First-principles data

The (101) surface of Sc6Ni2Cd in Immm (no spin) was studied in r2SCAN, where its surface energy equals 1.37 J/m².
Within r2SCAN+rVV10, the (100) surface of ZnBeTe2 in P-4m2 is found to have a surface energy of 0.50 J/m².
The (111) surface of LaIr2Ge2 in P4/nmm was studied in r2SCAN, where its surface energy equals 1.41 J/m².
The (110) surface of CaGeSe2 in Pm was studied in r2SCAN+rVV10, where its surface energy equals 0.43 J/m².
Within r2SCAN, the (10-10) surface of Nb2Fe3Al in P63/mmc is found to have a surface energy of 2.62 J/m².
Within r2SCAN, the (111) surface of fluorite CdF2 in Fm-3m is found to have a surface energy of 0.48 J/m².
Within r2SCAN, the (101) surface of yavapaiite-type BaGe(PO4)2 is found to have a surface energy of 0.77 J/m².
Within r2SCAN, the (101) surface of Cu2TeS in P-4m2 is found to have a surface energy of 0.40 J/m².
Within r2SCAN+rVV10, the (211) surface of chalcopyrite CuAlS2 is found to have a surface energy of 0.97 J/m².
Within r2SCAN, the (013) surface of LiAlTiO4 in Imma is found to have a surface energy of 1.46 J/m².
Within r2SCAN+rVV10, the (10-2) surface of CsTeSe3 in P21/c is found to have a surface energy of 0.24 J/m².
The (210) surface of MgZn3O4 in Pmn21 was studied in r2SCAN, where its surface energy equals 1.20 J/m².
Within r2SCAN+rVV10, the (101) surface of Cu2AlBSe4 in I-4 is found to have a surface energy of 0.54 J/m².
The (410) surface of Ba6ZrO8 in Fm-3m was studied in r2SCAN+rVV10, where its surface energy equals 0.71 J/m².
Within r2SCAN+rVV10, the (10-14) surface of GeAs3Se6 in R3 (remark: perhaps lowered by a distortion) is found to have a surface energy of 0.33 J/m².
Within r2SCAN, the (10-11) surface of hexagonal close-packed Pd is found to have a surface energy of 1.62 J/m². As measured, Pd (fcc, Fm-3m) has a mean surface energy of 2.1 J/m².
Within r2SCAN, the (010) surface of Sr5Ta2O10 in P21 (remark: may be polar) is found to have a surface energy of 1.44 J/m².
Within r2SCAN, the (10-2) surface of cryolite-type Na3CrF6 (remark: may be polar) is found to have a surface energy of 0.95 J/m².
Within r2SCAN, the (10-1) surface of Zr4Cu2In5 in P2/m is found to have a surface energy of 1.20 J/m².
Within r2SCAN, the (3-1-21) surface of Sr6Nb7O21 in R-3 is found to have a surface energy of 1.38 J/m².
The (012) surface of Zr2NiP in P21/m (no spin) was studied in r2SCAN, where its surface energy equals 1.69 J/m².
Within r2SCAN, the (010) surface of Y2CdPb3 in Cmmm is found to have a surface energy of 0.63 J/m².
The (11-1) surface of Y2O2(O2) in C2/m was studied in r2SCAN+rVV10, where its surface energy equals 1.16 J/m².
The (331) surface of rocksalt HgTe in Fm-3m was studied in r2SCAN+rVV10, where its surface energy equals 0.33 J/m².
The (0001) surface of hexagonal Ni2Si (no spin) was studied in r2SCAN, where its surface energy equals 2.01 J/m².
The (31-1) surface of Mg2NiTa2O8 in C2/c was studied in r2SCAN+U, where its surface energy equals 1.28 J/m².
Within r2SCAN, the (100) surface of Rb6Si10O23 in Amm2 (remark: may be polar) is found to have a surface energy of 1.11 J/m².
The (10-11) surface of Sc2BiSe in P63/mmc was studied in r2SCAN, where its surface energy equals 0.79 J/m².
The (11-1) surface of Ca3MoO6 in P21/c was studied in r2SCAN, where its surface energy equals 1.09 J/m².
Within r2SCAN, the (101) surface of tetragonal WSi2 in I4/mmm is found to have a surface energy of 2.27 J/m².
The (201) surface of Ca2PtO4 in Cmmm was studied in r2SCAN, where its surface energy equals 0.95 J/m².
Within r2SCAN+rVV10, the (101) surface of Cu2Ga2Te3S in C2 is found to have a surface energy of 0.53 J/m².